Computed values

Task: estimate the MACE-MPA-0 (machine-learned potential) result for Li2Fe3TeO8 (P63mc) (+1.5% biaxial strain in the (0001) plane).
Answer: volume 11.4 Å³ per atom